Simulation summary

At the r2SCAN level, substitutional N on an O site with added H near the amorphous Al2O3/amorphous InGa3Zn2O8 interface (depth in a-InGa3Zn2O8 = 6.3 Å, relative to interface 1) (remark: one site in one model; a metastable level in HSE06; the glass itself may hold the carrier; includes a wider rearrangement of the stack; an unsure charge correction; the same calculation in HSE06 missed its lab check) shows a thermodynamic transition level ε(+3/+2) relative to the valence band maximum of amorphous InGa3Zn2O8 of 1.46 eV. At the HSE06 level, In_Hf near the a-HfO2/a-InGa3Zn2O8 interface (6-coordinated site (all O) in amorphous HfO2, 2.2 Å away from interface 2) (remark: one site in one model; a metastable level; involves a charge at which the stack's own anions bond to each other; this method missed its lab check) shows a thermodynamic transition level ε(+1/0) relative to the valence band maximum of amorphous InGa3Zn2O8 of 1.37 eV, a depth of the (+1/0) defect level below the conduction band edge of amorphous InGa3Zn2O8 of 1.49 eV, a thermodynamic transition level ε(+1/0) relative to the valence band maximum of amorphous HfO2 of 1.29 eV and a depth of the (+1/0) defect level below the conduction band edge of amorphous HfO2 of 4.26 eV.